SrCo2(AsO4)2 (P-1) by HSE06 → ion-clamped dielectric constant 3.22, refractive index 1.79, birefringence Δn 0.058, reflectance in the transparent region below the gap 0.081, electronic polarizability αe 17.0 Å³ per formula unit
rhombohedral HoOF by r2SCAN → ion-clamped dielectric constant 3.25, vibrational part of the static dielectric constant 8.98, refractive index 1.80, birefringence Δn 0.058, reflectance in the transparent region below the gap 0.082, electronic polarizability αe 3.92 Å³ per formula unit; vs measured: HoOF (phase not stated): refractive index 1.785 (at 589 nm)
Mo2TeS3 (P3m1) by HSE06 → ion-clamped dielectric constant 12.9, refractive index 3.59, birefringence Δn 1.527, reflectance in the transparent region below the gap 0.319, electronic polarizability αe 22.5 Å³ per formula unit
CrWO4 (Cmmm) by PBEsol+U → ion-clamped dielectric constant 6.76, vibrational part of the static dielectric constant 15.0, refractive index 2.60, birefringence Δn 0.294, reflectance in the transparent region below the gap 0.198, electronic polarizability αe 10.0 Å³ per formula unit
Cu2MgCr4S8 (R-3m) by r²SCAN and HSE06 → ion-clamped dielectric constant 8.45, vibrational part of the static dielectric constant 4.60, refractive index 2.91, birefringence Δn 0.007, reflectance in the transparent region below the gap 0.238, electronic polarizability αe 42.9 Å³ per formula unit
CdBeTe2 (P-4m2) by HSE06 → ion-clamped dielectric constant 7.06, refractive index 2.66, birefringence Δn 0.060, reflectance in the transparent region below the gap 0.205, electronic polarizability αe 17.9 Å³ per formula unit
BaYAgTe2Se (Cmcm) by HSE06 → ion-clamped dielectric constant 7.28, refractive index 2.70, birefringence Δn 0.092, reflectance in the transparent region below the gap 0.211, electronic polarizability αe 29.1 Å³ per formula unit
Ag5VS4F2 (Amm2) by r2SCAN → ion-clamped dielectric constant 9.66, vibrational part of the static dielectric constant 6.97, refractive index 3.11, birefringence Δn 0.558, reflectance in the transparent region below the gap 0.263, electronic polarizability αe 40.6 Å³ per formula unit
BaCu2V2O8 (I-42d) by r²SCAN and HSE06 → ion-clamped dielectric constant 4.17, vibrational part of the static dielectric constant 7.98, refractive index 2.04, birefringence Δn 0.012, reflectance in the transparent region below the gap 0.117, electronic polarizability αe 20.4 Å³ per formula unit
Ca2MgFe(CO3)4 (P-1) by r²SCAN+U and HSE06 → ion-clamped dielectric constant 2.71, vibrational part of the static dielectric constant 5.08, refractive index 1.65, birefringence Δn 0.184, reflectance in the transparent region below the gap 0.060, electronic polarizability αe 18.8 Å³ per formula unit
K3MoO3(PO4) (C2/m) by HSE06 → ion-clamped dielectric constant 2.63, refractive index 1.62, birefringence Δn 0.035, reflectance in the transparent region below the gap 0.056, electronic polarizability αe 15.5 Å³ per formula unit
ZnTeF6 (R-3) by r2SCAN → ion-clamped dielectric constant 2.76, vibrational part of the static dielectric constant 9.26, refractive index 1.66, birefringence Δn 0.022, reflectance in the transparent region below the gap 0.062, electronic polarizability αe 10.1 Å³ per formula unit
Ba2LaTaO6 (P21/c) by HSE06 → ion-clamped dielectric constant 4.07, refractive index 2.02, birefringence Δn 0.016, reflectance in the transparent region below the gap 0.114, electronic polarizability αe 19.6 Å³ per formula unit
K3MoO(SH)S3 (Pmn21) by r²SCAN and r²SCAN+rVV10 → ion-clamped dielectric constant 3.51, vibrational part of the static dielectric constant 2.65, refractive index 1.87, birefringence Δn 0.125, reflectance in the transparent region below the gap 0.093, electronic polarizability αe 26.3 Å³ per formula unit
MgSnN2 (Pna21) by r2SCAN → ion-clamped dielectric constant 5.51, vibrational part of the static dielectric constant 4.04, refractive index 2.35, birefringence Δn 0.076, reflectance in the transparent region below the gap 0.162, electronic polarizability αe 7.99 Å³ per formula unit
CaB2C6 (Fmm2) by r2SCAN → ion-clamped dielectric constant 10.1, vibrational part of the static dielectric constant 3.91, refractive index 3.18, birefringence Δn 1.865, reflectance in the transparent region below the gap 0.272, electronic polarizability αe 18.4 Å³ per formula unit
SnBSe3 (P1) by HSE06 → ion-clamped dielectric constant 8.64, refractive index 2.94, birefringence Δn 0.811, reflectance in the transparent region below the gap 0.242, electronic polarizability αe 21.1 Å³ per formula unit
Gd3Y13O24 (C2) by HSE06 → ion-clamped dielectric constant 3.54, refractive index 1.88, birefringence Δn 0.001, reflectance in the transparent region below the gap 0.094, electronic polarizability αe 66.1 Å³ per formula unit
PbTe2 (Pa-3) by r²SCAN and r²SCAN+rVV10 → ion-clamped dielectric constant 13.8, vibrational part of the static dielectric constant 11.8, refractive index 3.71, birefringence Δn 0.000, reflectance in the transparent region below the gap 0.332, electronic polarizability αe 21.9 Å³ per formula unit
Y3AlVS7 (P63) by HSE06 → ion-clamped dielectric constant 6.23, refractive index 2.50, birefringence Δn 0.033, reflectance in the transparent region below the gap 0.183, electronic polarizability αe 37.5 Å³ per formula unit
SrSnSe2 (Cm) by r²SCAN and r²SCAN+rVV10 (remark: has imaginary modes) → ion-clamped dielectric constant 12.0, refractive index 3.47, birefringence Δn 0.730, reflectance in the transparent region below the gap 0.305, electronic polarizability αe 22.1 Å³ per formula unit, highest infrared-active longitudinal optical mode frequency 189 cm⁻¹
alpha-NdB3O6 by HSE06 → ion-clamped dielectric constant 3.04, refractive index 1.74, birefringence Δn 0.094, reflectance in the transparent region below the gap 0.074, electronic polarizability αe 9.82 Å³ per formula unit; vs measured: refractive index 1.8 (at 589 nm, greatest principal value)
Ba2MgSe3 (Pnma) by r²SCAN and r²SCAN+rVV10 → ion-clamped dielectric constant 5.01, vibrational part of the static dielectric constant 6.05, refractive index 2.24, birefringence Δn 0.005, reflectance in the transparent region below the gap 0.146, electronic polarizability αe 25.1 Å³ per formula unit
In2Te2S (I41md) by r²SCAN and r²SCAN+rVV10 → ion-clamped dielectric constant 5.76, vibrational part of the static dielectric constant 2.93, refractive index 2.40, birefringence Δn 0.084, reflectance in the transparent region below the gap 0.170, electronic polarizability αe 29.1 Å³ per formula unit
Ba2CaWN4 (Fddd) by HSE06 → ion-clamped dielectric constant 5.30, refractive index 2.30, birefringence Δn 0.066, reflectance in the transparent region below the gap 0.156, electronic polarizability αe 20.5 Å³ per formula unit
MgInCrO4 (P4122) by HSE06 → ion-clamped dielectric constant 3.98, refractive index 1.99, birefringence Δn 0.006, reflectance in the transparent region below the gap 0.110, electronic polarizability αe 9.42 Å³ per formula unit
BaLaAgTeS2 (Cmcm) by HSE06 → ion-clamped dielectric constant 5.64, refractive index 2.37, birefringence Δn 0.183, reflectance in the transparent region below the gap 0.166, electronic polarizability αe 26.3 Å³ per formula unit
MgZrPd2Sb2 (I-42d) by r2SCAN → ion-clamped dielectric constant 19.0, vibrational part of the static dielectric constant 4.21, refractive index 4.36, birefringence Δn 0.001, reflectance in the transparent region below the gap 0.393, electronic polarizability αe 26.1 Å³ per formula unit
Y2CrO6 (I-42m) by r2SCAN → ion-clamped dielectric constant 4.05, vibrational part of the static dielectric constant 8.43, refractive index 2.01, birefringence Δn 0.025, reflectance in the transparent region below the gap 0.113, electronic polarizability αe 14.7 Å³ per formula unit
ErBi2O4I (P4/mmm) by HSE06 → ion-clamped dielectric constant 5.67, refractive index 2.38, birefringence Δn 0.172, reflectance in the transparent region below the gap 0.167, electronic polarizability αe 21.2 Å³ per formula unit
US2O9 (P-1) by r2SCAN → ion-clamped dielectric constant 2.82, vibrational part of the static dielectric constant 3.64, refractive index 1.68, birefringence Δn 0.089, reflectance in the transparent region below the gap 0.064, electronic polarizability αe 15.5 Å³ per formula unit
LiBa2Fe2N3 (C2/c) by HSE06 → ion-clamped dielectric constant 7.06, refractive index 2.66, birefringence Δn 0.437, reflectance in the transparent region below the gap 0.205, electronic polarizability αe 21.9 Å³ per formula unit